Computed values

| compound | symmetry | case | functional | donor level below the CBM [eV] | acceptor energy level E_A measured from the top of the valence band [eV] | depth ΔE of the deepest defect level from the closer of E_c and E_v [eV] | formation energy of interstitial H⁺ with the Fermi level at the valence band maximum [eV] |
|---|---|---|---|---|---|---|---|
| HgZn3Se3S | No. 8 | H at an interstitial site (H_i) | r2SCAN+rVV10, against HSE06's band edges | 0.11 | 1.68 | 0.11 | 0.45 |